Formula; Space group; Case; Method; Remark; Result
orthorhombic ZrO₂ (zirconia); Pca2₁, No. 29; +1% biaxial strain in the (100) plane; PBE; -; "hole conductivity effective mass (directional harmonic mean) 1.866 m_0; elastic strain energy 2.785 meV per atom; avg. in-plane stress (+ = tension) 4.127 GPa"
trigonal GeBi₂Sb₂Te₇; P3m1, No. 156; +3% biaxial strain in the (0001) plane; r2SCAN; doubtful: the gap is so narrow that the bands may be inverted; hole conductivity effective mass (directional harmonic mean) 0.055 m_0
hexagonal In₂GaAlO₆; P6̄m2, No. 187; -0.75% biaxial strain in the (0001) plane; PBE+D3; doubtful; hole conductivity effective mass (directional harmonic mean) 1.949 m_0
rhombohedral Zn₂PbGeO₆; R3, No. 146; -; PBEsol; doubtful; hole conductivity effective mass (directional harmonic mean) 2.110 m_0